Task: estimate the PBEsol ΔSCF on r2SCAN+rVV10 geometries result for a surface W atom (bonded to 10 W, and to N of the adsorbate; 0.1 Å above the adsorbate-free surface's top heavy atom; one of 2 alike) beside the adsorbed product of the step SiMe3* → SiMe2* + Me* (earlier: SiMe3(NMe2) dissociates at its bond to NMe2) on clean (110) surface of tungsten (adsorption density 0.88 nm⁻²) (remark: its lab check passed, but had no case like this; the product may have lower forms).
Answer: Fermi-referenced W 4f7/2 XPS binding energy calibrated to a single measured peak 31.20 eV and W 4f7/2 binding energy shift relative to the substrate peak -0.19 eV

Task: estimate the B2GP-PLYP-D3(BJ)//ωB97X-D3(BJ) result for the gas-phase dissociative electron attachment e⁻ + TeCl(OiPr) → TeCl + OiPr⁻ (remark: not checked against measurements).
Answer: thermochemical threshold at 0 K 0.58 eV

Q: What does r2SCAN on PBEsol geometries give for a random distribution of Si on the Cu sublattice of Cu (copper) (Fm-3m) (5.8 defects per 100 lattice sites)?
A: The estimated relative weight of Cu states in the Fermi-level PDOS is 96 % and the estimated relative weight of Si states in the Fermi-level PDOS is 4 %.

Task: estimate the r2SCAN result for an O atom (bonded to 3 In and 1 Ga; 2.87 Å from the defect) at an O vacancy holding one H (charge -1; as H on metal; the missing O was bonded to 3 In and 1 Ga; nearest metals In at 1.6 Å, In at 1.7 Å, In at 2.5 Å, In at 3.3 Å and In at 3.4 Å) in a-In–Ga–Zn–O with cation ratio In:Ga:Zn = 4:1:1 (remark: such values missed their lab check; a learned potential made the glass; it may ionize in a larger cell; metals trap two of the electrons, and in HSE06 such forms are almost never as stable as charge +1).
Answer: ¹⁷O quadrupolar coupling constant C_Q -1.92 MHz and EFG asymmetry parameter η 0.73

Task: estimate the rev-vdW-DF2 result for CH3C(O)2CHC(CH)O(ads) on Ru(10-15).
Answer: shortest C–Ru bond length between adsorbate and surface 2.02 angstrom, shortest O–Ru bond length between adsorbate and surface 1.93 angstrom, longest C-C bond length in the adsorbate 1.55 angstrom and longest intra-adsorbate C-O bond length 1.44 angstrom

Task: estimate the ωB97X-D3(BJ) result for the insertion reaction SiH2I2 + SiCl2 → SiHCl2SiHI2 in the gas phase.
Answer: R_Si–H (reacting bond in reactant 1) 1.48 angstrom, Mayer bond order of the reacting Si-H bond in the first reactant 0.94 and Hirshfeld stockholder charge of the first reactant's silicon atom 0.24 e

Task: estimate the ωB97M-V//ωB97X-D3(BJ) result for gaseous Ti(iPr)Cl2 (name: dichloro(isopropyl)titanium) (remark: not checked against measurements).
Answer: IP_ad 7.54 eV

Task: estimate the harmonic transition-state theory on RPBE//rev-vdW-DF2 result for CH3CH(C)CH3* dissociation to CH3C(C)CH3* + H* on the NiAl(110) surface exposing both Al and Ni.
Answer: 200 °C forward rate constant, log10(k/s⁻¹) 5.0, 300 °C forward rate constant, log10(k/s⁻¹) 6.4, 400 °C forward rate constant, log10(k/s⁻¹) 7.5 and common logarithm of the rate constant of the back reaction in s⁻¹ per site, at 300 °C and unit coverages 5.2

Task: estimate the r2SCAN + dilute-defect thermodynamics result for an aluminum vacancy defect in Al3Nb (niobium trialuminide) (I4/mmm) (Al 2b site, D0_22 structure) (remark: not checked against measurements).
Answer: low-temperature effective formation energy at exact stoichiometry 1.99 eV

Q: What does PBEsol + transition-state theory with r2SCAN vibrations give for Al3Ti (titanium trialuminide) (I4/mmm) (D0_22 structure, 0.2 at.% excess Al) (remark: the same calculation in r2SCAN missed its lab check on diffusion in compounds; a lower path may exist)?
A: The Arrhenius activation energy of the c-axis mass-transport diffusion coefficient of Ti (not the tracer coefficient) at 300 °C is 4.59 eV, the log10 D_Ti (cm²/s) at 100 °C, ∥ c, net transport, not tracer is -63.5, the log10 D_Ti (cm²/s) at 300 °C, ∥ c, net transport, not tracer is -41.9 and the log10 D_Ti (cm²/s) at 400 °C, ∥ c, net transport, not tracer is -35.9.

Q: What does rev-vdW-DF2 give for ligand loss from Al(N(CH3)2)2Cl* to give Al(N(CH3)2)Cl* and N(CH3)2* on aluminum/cobalt-terminated CoAl(110) (remark: the barrier may be far too high, as the path may not begin at the reactant's lowest pose)?
A: The transition-state Al–N bond length for the bond being broken is 2.30 angstrom, the transition-state imaginary-mode wavenumber with immobile slab atoms, sign dropped is 88 cm-1, the net charge on the adsorbate at the saddle point (Bader partitioning) is -0.09 e and the ΔZPE‡ (forward) is -0.03 eV.

Task: estimate the r2SCAN+rVV10 result for a Cl atom (bonded to Si, and to Ir of the surface; one of 2 alike) of intact adsorbed SiHCl3 on Ir(111), with a quarter layer of O in fcc hollows (2×2) (coverage 0.98 per nm²) (remark: partly dissociated, with a bond stretched by over 18%; at best metastable, as a reacted form is lower).
Answer: bond length d(Cl-Si) 2.40 angstrom, adsorbate–substrate bond distance d(Cl–Ir) 2.40 angstrom and height z (z = 0 at the top heavy atom of the adsorbate-free surface) 1.2 angstrom

Task: estimate the RPBE//rev-vdW-DF2 result for C40 tantalum disilicide (remark: not checked against measurements).
Answer: harmonic-level free energy change on formation from the elements at 200 °C -0.438 eV per atom, harmonic-level free energy change on formation from the elements at 300 °C -0.435 eV per atom and harmonic-level free energy change on formation from the elements at 400 °C -0.433 eV per atom

Task: estimate the RPBE//r2SCAN+rVV10 result for the reaction 1/2 O2(g) → O(surface) on initially unpassivated aluminum (100) surface with oxygen adsorbed to an areal density of 25.1 atoms/nm² (simulation cell with a 1.27 nm² cross-section parallel to the surface) (remark: r2SCAN+rVV10 missed its lab check; a rebuilt layer, which a real surface needn't reach).
Answer: coverage-averaged reaction energy, 0 → this coverage -4.38 eV and mean ΔE_rxn from 18.9 nm⁻² up to this coverage -4.49 eV

Task: estimate the r2SCAN+rVV10 result for bis(ethylcyclopentadienyl)ruthenium adsorbed on a full inhibitor layer of ethanol (bound by EtOH → C2H5O* + ½ H2; 6.7 per nm²) on clean TiN(100) surface (cell footprint 1.78 nm²).
Answer: minimum molecule–inhibitor H–H distance 2.23 angstrom, z(Ru, precursor) − z(top heavy atom, undisturbed layer) 3.7 angstrom and net QTAIM (Bader) charge of the adsorbed species 0.00 e

Q: What does transition-state theory on r2SCAN+rVV10 give for a single Cu adatom on Mo(110) with 0.25 ML Ga substituted into the top layer (remark: not checked against measurements; the added element's arrangement is assumed)?
A: The hop frequency per pathway in the easiest direction at 25 °C is 99000 s⁻¹, the hop frequency per pathway in the easiest direction at 100 °C is 2.7e+06 s⁻¹, the hop frequency per pathway in the easiest direction at 250 °C is 1.1e+08 s⁻¹ and the hop frequency per pathway in the easiest direction at 400 °C is 9e+08 s⁻¹.